{"formula": "gas-phase ion-pair formation e⁻ + Si(OH)3(OMe) → Si(OH)2(OMe)⁺ + OH⁻ + e⁻", "xc": "r²SCAN-D4//ωB97X-D3(BJ)", "remark": "not checked against measurements", "thermochemical threshold energy at 0 K [eV]": 10.61}
{"formula": "dissociative electron capture by gaseous YH2(NH2) to form the YH2⁻ anion and neutral NH2", "xc": "ωB97M-V//ωB97X-D3(BJ)", "remark": "not checked against measurements", "thermochemical threshold energy at 0 K [eV]": 3.60}
{"formula": "electron-induced dipolar dissociation (DD) of an isolated FeO molecule into Fe⁺ and O⁻", "xc": "B2GP-PLYP-D3(BJ)//ωB97X-D3(BJ)", "remark": "not checked against measurements; the double hybrid and the other functionals disagree; a ground state's spin is unsure", "thermochemical threshold energy at 0 K [eV]": 9.79}
{"formula": "electron-induced dipolar dissociation (DD) of an isolated CrH molecule into Cr⁺ and H⁻", "xc": "r²SCAN-D4//ωB97X-D3(BJ)", "remark": "not checked against measurements", "thermochemical threshold energy at 0 K [eV]": 8.84}